Computed values

DFT (PBE) gives Al2PSb (No. 160) (at 8 GPa) a cell volume per atom of 22.7 Å³ per atom. r2SCAN+D3(BJ) gives BST 50/50 (No. 99) (+1.2% uniaxial strain along [100]) (remark: without LO-TO splitting) a top zone-centre optical mode of 775 cm^-1.